DFT results

Ag₅Co₆Nb in Cmmm, #65 by DFT-PBEsol => incompressibility 165 GPa
vacancy-ordered double perovskite Br₆Cs₂Te, under uniaxial strain of +0.75% in the [001] direction by DFT (r2SCAN) => strain energy per atom 0.069 meV/atom, uniaxial normal stress (compression negative) 0.092 GPa